DFT results

compound; symmetry; system; theory; mean atomic volume [Å3/atom]
AlAuCsF₆; C2; -; PBEsol; 18.8
Al₇MgSr₂; P4̄m2; -; r²SCAN+D3(BJ)-ATM; 22.5
BaLaSn₂Zn₂; P3̄m1; -; PET-OMat-S (machine-learned potential); 29.5
Hf₃In; Pm3̄n; 6 GPa; SG4; 20.1
Nb₂PdSi₂; Immm; -0.75% [100] uniaxial strain; r²SCAN-L; 15.3
AlGe₂Hf₂; C2/m; -; SOGGA; 17.2
Au₅Os; Cmmm; -; mBEEF; 16.3
Ti2RuNiAl2; P-6m2; -; r2SCAN; 14.3
Br₄I₂InNaSr₂; P1; 2 GPa; HSE06; 33.7
AgAlGa₂La; I4̄m2; -; HSE06; 20.6
F₃S₂SeY₃; R32; -; HSE06; 17.2
Al₂Ga₃N₄P; R3m; -; r2SCAN; 12.5